DFT results

crystal; symmetry; case; theory; E_strained − E_unstrained [meV atom⁻¹]; applied uniaxial stress (σ > 0 for tension) [GPa]
In3NPAs; Cm; +0.8% uniaxial strain along [001]; PBE; 0.228; 0.419